CrV2Si6 (#21), ε_biax = +3% in the (100) plane by WC → mean density of states in a window of roughly ±0.2 eV centred on EF 0.635 states/eV per atom
RuO4 (C2/c), at 1.5 GPa by r2SCAN+D3(BJ) → cell volume per atom 13.6 Å3/atom
Hg2Cd3Se3TeS (#8) by PBEsol → E_f -0.37 eV atom⁻¹
Zn7CaO12 (#204), ε_biax = +3% in the (001) plane by PBEsol → mean density of states in a window of roughly ±0.4 eV centred on EF 0.889 states/eV per atom, E(ε) − E(0) 9.360 meV per atom, average in-plane normal stress (+ tensile, − compressive) 4.704 GPa